- In8Pb7Sr21 [No. 225]: r2SCAN bulk modulus 29.4 GPa